Crystal & System & Theory & Remark & Binding energy (positive if bound) relative to 2 separate atoms of interstitial H 9.1 Å into the In0.5Ga0.5As (Fermi level at the VBM of In0.5Ga0.5As) [eV] & Binding energy (positive if bound) relative to 2 separate atoms of interstitial H 9.1 Å into the In0.5Ga0.5As (Fermi level at mid-gap of In0.5Ga0.5As) [eV] \\
\hline
regular As-As bond with added 2 H near the interface of Al2O3 on As-terminated In0.5Ga0.5As(001) & 1.2 Å into the In0.5Ga0.5As from interface 1, the upper As-terminated (001) face of In0.5Ga0.5As against Al2O3 & HSE06 & one site in one model; includes a wider rearrangement of the stack; not checked against measurements & 1.72 & 1.72 \\